Computed values

| compound | symmetry | system | method | d(P–As) for the 3rd nearest As atom [Å] | P–As stretching force constant for the 3rd nearest As atom [eV/Å²] |
|---|---|---|---|---|---|
| cubic BAs | #216 | P interstitial (P(i)), charge +1 | DFT (r2SCAN) | 2.72 | 4.1 |